First-principles data

Compound & Symmetry & System & Method & Remark & Formation energy [eV] \\
\hline
monoclinic Ge3Sb2Se2Te4 & Cm, monoclinic & neutral antisite Se on the Ge sublattice (site 2 of 3), 33-atom supercell, referenced to the pure elements & PET-OMat-S (machine-learned potential) & doubtful: it includes the strain energy of another functional's geometry & 1.00 \\
monoclinic As2Ga7P2Sb3 & Cm, monoclinic & neutral antisite Ga on the Sb sublattice (site 2 of 3), 28-atom supercell, referenced to the pure elements & PBEsol+D3(BJ) & doubtful: it includes the strain energy of another functional's geometry & 1.09 \\
monoclinic Al2B5N7 & Cm, monoclinic & neutral Al monovacancy, 70-atom supercell, referenced to the pure elements & DFT-LDA & doubtful: it includes the strain energy of another functional's geometry & 8.11 \\
orthorhombic BaH4O4P2 & Ccce, orthorhombic & neutral Cu interstitial defect, 44-atom supercell, referenced to the pure elements & r2SCAN+D3(BJ) & - & 3.81 \\
CsNaPb2Br6 & R3 & neutral Br-on-Pb antisite (site 1 of 2), 40-atom cell, from the pure elements & r²SCAN & doubtful & 4.08 \\
orthorhombic CHf3N2Nb & Imm2, orthorhombic & neutral C monovacancy, 35-atom supercell, referenced to the pure elements & GGA-PBEsol & - & 1.08 \\
cubic Mo15Ta & Pm-3m, cubic & neutral antisite Ta on the Mo sublattice (site 1 of 4), Ta-rich case, periodic cell with 32 atoms & HSE & doubtful: it includes the strain energy of another functional's geometry & -0.70 \\
Ta2WVS8 & Imm2 & neutral S vacancy (site 2 of 4), 24-atom cell, from the pure elements & OFR2 & doubtful: it includes the strain energy of another functional's geometry & 3.18 \\